PBEsol gives Nb2AlLuO8 (#8) a Debye temperature from elastic constants of 425.0 K.

PBEsol gives AlNb (#194) a Debye temperature from elastic constants of 422.1 K.

LDA gives nickel diarsenide (NiAs2) (#15) a Debye temperature from elastic constants of 361.1 K.

vdW-DF3-opt2 predicts that CaMg5P4 (P-3m1) has a Debye temperature from elastic constants of 469.5 K.

PBEsol gives CaInAlTe4 (P4/nbm) a Debye temperature from elastic constants of 181.1 K.

HSE06 predicts that In2LaRbCl6 (#146) has a Debye temperature from elastic constants of 99.22 K.

PBEsol predicts that Mg3Cd3S4Se2 (P4mm) has a Debye temperature from elastic constants of 358.2 K.

SevenNet-0 (machine-learned potential) predicts that Sn2CuBaGe (#107) has a Debye temperature from elastic constants of 154.8 K.

PBEsol predicts that ordered Pd5Zn0.5Cd0.5 (#12) has a Debye temperature from elastic constants of 298.0 K.

PET-OMAD-S (machine-learned potential) predicts that ordered AlAs0.75Sb0.25 (#25) has a Debye temperature from elastic constants of 338.0 K.

r²SCAN gives TaMg2N3 (#36) a Debye temperature from elastic constants of 448.2 K.

PET-OMAD-S (machine-learned potential) predicts that RhIr2Te3S6 (#12) has a Debye temperature from elastic constants of 223.3 K.

MACE-MPA-0 (machine-learned potential) gives Sn4Mn4In3Li (#107) a Debye temperature from elastic constants of 193.6 K.

HISS predicts that InZnY2 (#123) has a Debye temperature from elastic constants of 298.5 K.

PBEsol gives La2SbTe (#166) a Debye temperature from elastic constants of 221.8 K.

PBEsol gives InSrBa2 (#99) a Debye temperature from elastic constants of 136.0 K.

PBEsol predicts that PdSrO3 (#63) has a Debye temperature from elastic constants of 480.4 K.

AM05 gives SnBa3S4 (#25) a Debye temperature from elastic constants of 236.8 K.

PBEsol gives Ta4CN3 (#25) a Debye temperature from elastic constants of 586.1 K.

SOGGA11 gives BeSrSbH (#156) a Debye temperature from elastic constants of 335.5 K.

PBEsol gives TlCdSbCl6 (P312) a Debye temperature from elastic constants of 128.2 K.

PET-MAD-S 1.6 (machine-learned potential) predicts that AlGaB2N4 (#8) has a Debye temperature from elastic constants of 1040 K.

PBEsol predicts that K2CdCl4 (C2/m) has a Debye temperature from elastic constants of 195.3 K.

BEEF-vdW predicts that strontium aluminum niobate (Sr2AlNbO6) (#87) (remark: doubtful) has a Debye temperature from elastic constants of 633.1 K.

PBEsol predicts that Zn3Hg2MgS6 (#8) has a Debye temperature from elastic constants of 254.6 K.

HSE06 predicts that TiGa2Al (I4/mmm) has a Debye temperature from elastic constants of 516.3 K.

PET-MAD-S 1.6 (machine-learned potential) gives In3BAs3Sb (#25) a Debye temperature from elastic constants of 246.6 K.

PBEsol predicts that MoRu (Pmma) has a Debye temperature from elastic constants of 418.8 K.

PET-OMat-S (machine-learned potential) predicts that V8NiPd (Cmmm) has a Debye temperature from elastic constants of 346.1 K.

HSE06 predicts that AlIn2Zr (#119) has a Debye temperature from elastic constants of 363.6 K.

PBEsol predicts that LiScSnPbO6 (R3) has a Debye temperature from elastic constants of 440.4 K.

PBEsol predicts that Sc2SnTe4 (Cmmm) has a Debye temperature from elastic constants of 224.9 K.